Computed values

* tetragonal TlCuSe in P4/nmm, neutral copper monovacancy, 24-atom cell, from the pure elements: MACE-MPA-0 (machine-learned potential) (remark: doubtful: it includes the strain energy of another functional's geometry) formation energy -0.08 eV
* hexagonal Sc2AsSb in P6_3/mmc, neutral antisite arsenic on the antimony sublattice, 32-atom cell, from the pure elements: PET-MAD-S 1.6 (machine-learned potential) formation energy -0.62 eV
* YScAsSe in R3m, neutral Sc vacancy, 28-atom cell, from the pure elements: hybrid DFT (HSE06) (remark: doubtful: it includes the strain energy of another functional's geometry) formation energy 2.84 eV
* rhombohedral Cu5Ge in R32, neutral nitrogen interstitial, 24-atom cell, Cu-rich: DFT (r2SCAN) (remark: doubtful: two programs disagree under PBEsol) formation energy 2.17 eV
* tetragonal LuPd2Si2 in I4/mmm, neutral palladium monovacancy, 25-atom cell, from the pure elements: optB88-vdW (remark: doubtful: it includes the strain energy of another functional's geometry) formation energy 1.47 eV
* InGa5TeSe5, neutral antisite indium on the gallium sublattice (site 1 of 5) in a sheet, 36-atom cell, from the pure elements: SOGGA (remark: doubtful: it includes the strain energy of another functional's geometry) formation energy 0.27 eV
* cubic AuNiBi in F-43m, neutral bismuth monovacancy, 24-atom cell, from the pure elements: DFT (LDA) formation energy 3.26 eV
* B1 ZrN, neutral hydrogen interstitial, 32-atom cell, N-rich: DFT (r2SCAN) formation energy 1.38 eV
* trigonal Pd2Au3In3 in P31m, neutral antisite gold on the palladium sublattice, 24-atom cell, from the pure elements: mBEEF (remark: doubtful: it includes the strain energy of another functional's geometry) formation energy 0.86 eV
* tetragonal Nb2RhCo2 in P4/mbm, neutral cobalt monovacancy, 30-atom cell, from the pure elements: PET-OMat-S (machine-learned potential) formation energy 0.44 eV
* hexagonal WMo2VS8 in P-6m2, neutral sulfur monovacancy (site 4 of 4), 36-atom cell, from the pure elements: r²SCAN+D3(BJ) formation energy 1.74 eV
* AlBN2 in P3m1, neutral N-on-Al antisite, 36-atom cell, from the pure elements: DFT-PBEsol formation energy 6.16 eV
* cubic ZrNbMoIr in F-43m, neutral antisite niobium on the zirconium sublattice, 32-atom cell, from the pure elements: DFT (r2SCAN) formation energy 0.67 eV
* Ga6Al2As3Sb5 in Pm, neutral Ga vacancy (site 2 of 6), 32-atom cell, from the pure elements: hybrid DFT (HSE06) (remark: doubtful: it includes the strain energy of another functional's geometry) formation energy 3.02 eV
* NbAuAl in I4mm, neutral Nb vacancy, 27-atom cell, from the pure elements: r²SCAN+SOC formation energy 1.62 eV
* trigonal In6P2As3Sb in P3m1, neutral indium monovacancy (site 4 of 6), 36-atom cell, from the pure elements: BEEF-vdW (remark: doubtful: it includes the strain energy of another functional's geometry) formation energy -0.01 eV
* tetragonal LaRhPdSbAs in P4/nmm, neutral rhodium monovacancy, 30-atom cell, from the pure elements: hybrid DFT (HSE06) (remark: doubtful: it includes the strain energy of another functional's geometry) formation energy 2.09 eV
* tetragonal BeZnTe2 in P-4m2, neutral beryllium monovacancy, 32-atom cell, from the pure elements: r²SCAN+D3(BJ) formation energy 2.26 eV
* tetragonal MgScCo4B4 in P4/mmm, neutral scandium monovacancy, 40-atom cell, from the pure elements: TM (remark: doubtful: it includes the strain energy of another functional's geometry) formation energy 5.05 eV
* AgZnBi in C2/m, neutral Bi-on-Ag antisite, 24-atom cell, from the pure elements: DFT-PBEsol formation energy 1.01 eV
* Ta3Rh in Pm-3n, neutral Ta-on-Rh antisite, 32-atom cell, Rh-rich: MACE-MPA-0 (machine-learned potential) formation energy 1.95 eV
* tetragonal La2GeMoO8 in I-4, neutral lanthanum monovacancy (site 2 of 2), 24-atom cell, from the pure elements: DFT (r2SCAN) formation energy 14.41 eV
* rhombohedral LaBi2AlO6 in R3, neutral bismuth monovacancy (site 1 of 2), 30-atom cell, from the pure elements: DFT (r2SCAN) formation energy 4.80 eV
* rhombohedral MnSnIn4S8 in R3m, neutral sulfur self-interstitial, 28-atom cell, from the pure elements: DFT-PBEsol (remark: not the ground state) formation energy 0.57 eV